DFT results

With r2SCAN, we obtain for tetragonal Rh<sub>4</sub>Ir<sub>5</sub> (space group I4/mmm) a CIELAB lightness L* of 91, a CIELAB red-green coordinate a* of -1, a b* of 1 and a metric chroma C*<sub>ab</sub> of 1.
With r2SCAN, we obtain for orthorhombic Sc<sub>6</sub>MnZn<sub>5</sub> (space group Immm) a manganese electric field gradient (V<sub>zz</sub>) of -0.74 ×10²¹ V/m², an EFG asymmetry (Mn) of 0.85, a magnitude of the Mn quadrupole coupling constant of 5.89 MHz and a highest nuclear quadrupole resonance frequency of manganese of 1.60 MHz.
With r2SCAN, we obtain for hexagonal Sc<sub>10</sub>Sb<sub>3</sub>As<sub>3</sub> (space group P-62m) a calculated band gap E<sub>g</sub> of 0.00 eV.
With r²SCAN+rVV10, we obtain for monoclinic BaLaCuTe<sub>3</sub> (space group P2<sub>1</sub>/m) a 5p orbital population per Ba atom (occupied states) of 6.0, a Ba 5p-band center vs. VBM (occupied states) of -13.55 eV, a 5d orbital population per La atom (occupied states) of 1.9, a 4f orbital population per La atom (occupied states) of 0.2, a La 4f-band center vs. VBM (occupied states) of -1.47 eV and a 3d orbital population per Cu atom (occupied states) of 9.9.
With r2SCAN, we obtain for cubic Ti<sub>2</sub>IrAl (space group F-43m) (remark: metallic, and in good metals electrons carry most of the heat) a bulk/shear modulus ratio of 2.23, a longitudinal sound velocity of 5.75 km s⁻¹, a transverse wave speed c<sub>T</sub> of 3.05 km s⁻¹, a mean sound speed of 3.41 km s⁻¹, a Debye temp. of 411 K and a κ<sub>min</sub> of 1.1 W m-1 K-1.
Calculations on monoclinic Cr<sub>2</sub>BrCl<sub>3</sub> (space group Pm) with r²SCAN+U+rVV10 yield a formation energy relative to the convex hull of 5 meV/atom and a density of 3.38 g/cm³.
Calculations on monoclinic Na<sub>2</sub>MgRhO<sub>4</sub> (space group P2/m) with r2SCAN yield a d<sub>NN</sub>(Rh–O) of 2.00 Å, a d<sub>NN</sub>(Mg–O) of 2.08 Å and a d<sub>NN</sub>(Na–O) of 2.31 Å.
Calculations on Ag3Bi3TiS8 (space group R-3m) with r2SCAN yield an elastic stiffness C11 of 114 GPa, an elastic stiffness C12 of 43.8 GPa, an elastic stiffness C13 of 42.9 GPa, an elastic stiffness C33 of 72.2 GPa, an elastic stiffness C44 of 10.6 GPa and an elastic stiffness C14 of -2.7 GPa.